Y3AuO (yttrium gold oxide) [Cmcm, No. 63] by r2SCAN => ratio of the second-greatest to the greatest of the three principal plasma energies 0.91, share of sunlight that a flat surface absorbs 47 %, transmittance of daylight through a film 10 nm thick 37 %, plasmonic quality −ε1/ε2 at 633 nm 0.20, reflectance at 633 nm 53 %, contrast of the reflectance between polarisations at 633 nm 10 points
SmRhIn [P-62m] by r2SCAN => ratio of the second-greatest to the greatest of the three principal plasma energies 0.67, share of sunlight that a flat surface absorbs 41 %, transmittance of daylight through a film 10 nm thick 24 %, plasmonic quality −ε1/ε2 at 633 nm 0.00, reflectance at 633 nm 47 %, contrast of the reflectance between polarisations at 633 nm 7 points
Zr2CN [R-3m, No. 166] by r2SCAN => ratio of the second-greatest to the greatest of the three principal plasma energies 1, share of sunlight that a flat surface absorbs 42 %, transmittance of daylight through a film 10 nm thick 71 %, plasmonic quality −ε1/ε2 at 633 nm 0.44, reflectance at 633 nm 38 %, contrast of the reflectance between polarisations at 633 nm 5 points
Li15Al2N2 (lithium aluminum nitride) [P3m1, No. 156] by r2SCAN => ratio of the second-greatest to the greatest of the three principal plasma energies 1, share of sunlight that a flat surface absorbs 8 %, transmittance of daylight through a film 10 nm thick 82 %, plasmonic quality −ε1/ε2 at 800 nm 11.18, reflectance at 800 nm 96 %, contrast of the reflectance between polarisations at 800 nm 1 points
TiSe5 (titanium selenide) [P2_1/m, No. 11] by r2SCAN+D4 (remark: only rough, in a semimetal) => ratio of the second-greatest to the greatest of the three principal plasma energies 0.60
Ca5Al6 intermetallic [Cmmm, No. 65] by r2SCAN => ratio of the second-greatest to the greatest of the three principal plasma energies 0.53, share of sunlight that a flat surface absorbs 38 %, plasmonic quality −ε1/ε2 at 1064 nm 0.00, reflectance at 1064 nm 65 %, contrast of the reflectance between polarisations at 1064 nm 36 points
SnV6O12 (tin vanadium oxide) [R-3, No. 148] by r2SCAN => ratio of the second-greatest to the greatest of the three principal plasma energies 1, share of sunlight that a flat surface absorbs 81 %, transmittance of daylight through a film 10 nm thick 83 %, plasmonic quality −ε1/ε2 at 633 nm 0.00, reflectance at 633 nm 15 %, contrast of the reflectance between polarisations at 633 nm 2 points
Sb4Te3 [R-3m, No. 166] by r2SCAN+D4 (remark: only rough, in a semimetal) => ratio of the second-greatest to the greatest of the three principal plasma energies 1
Ag2Sn2Te3 (silver tin telluride) [P2_1/c, No. 14] by r2SCAN+rVV10 (remark: only rough, in a semimetal) => ratio of the second-greatest to the greatest of the three principal plasma energies 0.91
AlTi3N2 MAX phase by r2SCAN => ratio of the second-greatest to the greatest of the three principal plasma energies 1, share of sunlight that a flat surface absorbs 41 %, transmittance of daylight through a film 10 nm thick 21 %, plasmonic quality −ε1/ε2 at 633 nm 0.09, reflectance at 633 nm 59 %, contrast of the reflectance between polarisations at 633 nm 9 points
Ba2Pt2Zn intermetallic [I4/mmm, No. 139] by r2SCAN => ratio of the second-greatest to the greatest of the three principal plasma energies 0.43, share of sunlight that a flat surface absorbs 55 %, transmittance of daylight through a film 10 nm thick 51 %, plasmonic quality −ε1/ε2 at 633 nm 0.00, reflectance at 633 nm 38 %, contrast of the reflectance between polarisations at 633 nm 15 points
Li3Mg3Pd3Si2P [Imm2] by r2SCAN => ratio of the second-greatest to the greatest of the three principal plasma energies 0.92, share of sunlight that a flat surface absorbs 50 %, transmittance of daylight through a film 10 nm thick 56 %, plasmonic quality −ε1/ε2 at 633 nm 0.00, reflectance at 633 nm 21 %, contrast of the reflectance between polarisations at 633 nm 4 points